Computed values

Within MACE-MPA-0 (machine-learned potential), HfZrO4 [Pmn2_1] is found to have an excess enthalpy over a mechanical mixture of Pnma HfO2 and Pnma ZrO2 of -0.590 meV atom⁻¹.